Task: estimate the DFT (r2SCAN) result for Mg3GaAlO6 (#160) (+1.5% [0001] uniaxial strain).
Answer: length of lattice vector a 3.167 Å, length of lattice vector c 41.32 Å, mass density 3.687 g/cm^3, avg. NN distance r_NN 1.940 Å, shortest Al–neighbor distance in the first coordination shell 2.046 Å and d_max from Al to its first coordination shell 2.047 Å

Q: What does DFT (r2SCAN) give for an isolated sheet of Bi5SbSeTe8 (strained -1% along both in-plane axes)?
A: The EA is 4.32 eV.